Calculated properties

According to CCSD(T)//PBE0-D3(BJ), the gas-phase reaction Si(tBu)(NMe2)3 → SiH(NMe2)3 + Me2C=CH2 (remark: not checked against measurements) has an activation enthalpy at 298 K (one step) of 360.0 kJ/mol.

At the ωB97M(2)//PBE0-D3(BJ) level, the gas-phase reaction Mo(NMe2)6 + NH3 → Mo(NH2)(NMe2)5 + HNMe2 (remark: not checked against measurements; the barrier from the reactants' complex may be much higher) shows an activation enthalpy at 298 K (one step, from separated reactants) of 263.0 kJ/mol.

According to PBE0-D3(BJ), the gas-phase reaction Ta(NEt2)5 + NH3 → Ta(NH2)(NEt2)4 + HNEt2 (remark: not checked against measurements; the barrier from the reactants' complex may be much higher) has an activation enthalpy at 298 K (one step, from separated reactants) of 30.8 kJ/mol and an activation entropy at 298 K and 1 bar (one step, from separated reactants) of -174 J/(mol K).

At the r2SCAN-D4//ωB97X-D3(BJ) level, the gas-phase addition RuOF4 + H2O → Ru(OH)2F4 (remark: not checked against measurements; spin-contaminated) shows an activation enthalpy at 298 K (from separated reactants, singlet path) of 99.6 kJ/mol.

At the ωB97M(2)//PBE0-D3(BJ) level, the gas-phase reaction ZnMe(NHiPr) → ZnMe(NH2) + propene (remark: not checked against measurements) shows an activation enthalpy at 298 K (one step) of 268.6 kJ/mol.

At the r2SCAN-D4//ωB97X-D3(BJ) level, the vapor-phase conversion of TiI₄ and SiH(CH₃)₃ into TiHI₃ and SiI(CH₃)₃ by exchange of ligands (remark: not checked against measurements) shows an activation enthalpy at 298 K (from separated reactants, singlet path) of 93.4 kJ/mol.

At the ωB97M(2)//PBE0-D3(BJ) level, the gas-phase reaction Zr(OiPr)4 + H2O → Zr(OH)(OiPr)3 + iPrOH (remark: not checked against measurements; the saddle lies below the separated products; the reactants first form a complex; the barrier from the reactants' complex may be much higher) shows an activation enthalpy at 298 K (one step, from separated reactants) of -10.7 kJ/mol.

According to ωB97M-V//PBE0-D3(BJ), the gas-phase reaction Al(NMe2)3 + NH3 → Al(NH2)(NMe2)2 + HNMe2 (remark: not checked against measurements; the saddle lies below the separated products; the reactants first form a complex; the barrier from the reactants' complex may be much higher) has an activation enthalpy at 298 K (one step, from separated reactants) of -24.2 kJ/mol, a Gibbs energy of activation at 298 K and 1 bar (one step, from separated reactants) of 18 kJ/mol, a Gibbs energy of activation at 500 K and 1 bar (one step, from separated reactants) of 47 kJ/mol and a Gibbs energy of activation at 700 K and 1 bar (one step, from separated reactants) of 76 kJ/mol.

According to r2SCAN-D4//PBE0-D3(BJ), the gas-phase reaction CaCp2 + H2O → CaCp(OH) + CpH (remark: not checked against measurements; the saddle lies below the separated products; the barrier from the reactants' complex may be much higher) has an activation enthalpy at 298 K (one step, from separated reactants) of 2.4 kJ/mol.

At the ωB97M-V//PBE0-D3(BJ) level, the gas-phase reaction Hf(vinyl)Cl3 → HfHCl3 + C2H2 (remark: not checked against measurements; the saddle lies below the separated products) shows an activation enthalpy at 298 K (one step) of 169.8 kJ/mol, a Gibbs energy of activation at 298 K and 1 bar (one step) of 173 kJ/mol, a Gibbs energy of activation at 500 K and 1 bar (one step) of 174 kJ/mol and a Gibbs energy of activation at 700 K and 1 bar (one step) of 174 kJ/mol.

At the ωB97M-V//ωB97X-D3(BJ) level, the oxidative addition reaction Co(CO)₂(NO) + H₂O → CoH(OH)(CO)₂(NO) in the gas phase (remark: this method missed its lab check on activation energies; spin-contaminated) shows an activation enthalpy at 298 K (from separated reactants, singlet path) of 141.4 kJ/mol.

At the ωB97M-V//ωB97X-D3(BJ) level, the gas-phase silylation SiH2Cl2 + SiH2Cl2 → SiHCl2SiHCl2 + H2 (remark: not checked against measurements) shows an activation enthalpy at 298 K (from separated reactants, singlet path) of 280.2 kJ/mol.

At the r2SCAN-D4//ωB97X-D3(BJ) level, the gas-phase ligand exchange Pt(MeCp)(CH3)3 + SiH2I2 → Pt(MeCp)(CH3)2I + SiH2ICH3 (remark: not checked against measurements; part of the path wasn't followed, so the barrier may be higher) shows an activation enthalpy at 298 K (from separated reactants, singlet path) of 123.9 kJ/mol.

At the ωB97M-V//ωB97X-D3(BJ) level, the gas-phase reaction Si(CH3)3(OCH3) + B(OH)(OSiH3)2 → Si(CH3)3(OB(OSiH3)2) + CH3OH (second reactant: a molecular model of boron's hydroxyl; surface modeled: silica) (remark: not checked against measurements) shows an activation enthalpy at 298 K (from separated reactants, singlet path) of 103.4 kJ/mol.

According to r2SCAN-D4//PBE0-D3(BJ), the gas-phase reaction SiF3(NiPr2) → SiF3(NHiPr) + propene (remark: not checked against measurements) has an activation enthalpy at 298 K (one step) of 258.1 kJ/mol.

At the ωB97M(2)//PBE0-D3(BJ) level, the gas-phase reaction Sn(OEt)4 + HF → SnF(OEt)3 + EtOH (remark: not checked against measurements; the saddle lies below the separated products; the reactants first form a complex; the barrier from the reactants' complex may be much higher) shows an activation enthalpy at 298 K (one step, from separated reactants) of -31.0 kJ/mol.

According to ωB97M-V//ωB97X-D3(BJ), the gas-phase reaction HfCpCl3 + Si(NH2)(OSiH3)3 → Hf(NHSi(OSiH3)3)Cl3 + CpH (second reactant: a molecular model of an amino group on oxide; surface modeled: silicon oxynitride) (remark: not checked against measurements; another of the model's groups binds in the highest saddle, which may lie too low) has an activation enthalpy at 298 K (from separated reactants, singlet path) of 77.4 kJ/mol.

At the PBE0-D3(BJ) level, the gas-phase reaction Al(tBu)3 + NH3 → Al(tBu)2(NH2) + isobutane (remark: not checked against measurements; the barrier from the reactants' complex may be much higher) shows an activation enthalpy at 298 K (one step, from separated reactants) of -4.2 kJ/mol and an activation entropy at 298 K and 1 bar (one step, from separated reactants) of -159 J/(mol K).

At the ωB97M(2)//PBE0-D3(BJ) level, the gas-phase reaction ZnH2 + H2O → ZnH(OH) + H2 (remark: not checked against measurements; the barrier from the reactants' complex may be much higher) shows an activation enthalpy at 298 K (one step, from separated reactants) of 70.0 kJ/mol.

At the r2SCAN-D4//PBE0-D3(BJ) level, the gas-phase reaction SiF3(NHtBu) → SiF3(NH2) + Me2C=CH2 (remark: not checked against measurements) shows an activation enthalpy at 298 K (one step) of 250.4 kJ/mol.

According to ωB97M(2)//PBE0-D3(BJ), the gas-phase reaction AlH3(NMe3) + H2O → AlH2(OH)(NMe3) + H2 (remark: not checked against measurements; the barrier from the reactants' complex may be much higher) has an activation enthalpy at 298 K (one step, from separated reactants) of 34.4 kJ/mol.

According to PBE0-D3(BJ), the gas-phase reaction CH3C(CH3)C(CH3)CH3 → dmbd + H2 (dmbd: 2,3-dimethylbutadiene) (remark: the same calculation in ωB97M-V missed its lab check on main-group barriers) has an activation enthalpy at 298 K (one step) of 247.6 kJ/mol and an activation entropy at 298 K and 1 bar (one step) of -17 J/(mol K).

At the CCSD(T)//PBE0-D3(BJ) level, the gas-phase reaction SiEt4 + HF → SiEt3F + C2H6 (remark: not checked against measurements; the barrier from the reactants' complex may be much higher) shows an activation enthalpy at 298 K (one step, from separated reactants) of 157.6 kJ/mol.

According to CCSD(T)//PBE0-D3(BJ), the gas-phase reaction BMe2(NHiPr) → BMe2(NH2) + propene (remark: not checked against measurements) has an activation enthalpy at 298 K (one step) of 354.8 kJ/mol.